First-principles data

## hexagonal Ta2GaC(0001) on hexagonal AlN(11-20), lattice match 3
r2SCAN+rVV10 results
remark: this method failed a lab check: work of separation
interfacial work of separation: 2.76 J/m²

## La(001) in contact with YF3(111)
r2SCAN+rVV10 results
remark: this method failed a lab check: a work of adhesion's change between two substrates
interfacial work of separation: 0.940 J/m²
work of adhesion (capped at twice the metal surface energy): 0.940 J/m²
wetting angle: 83.2 degrees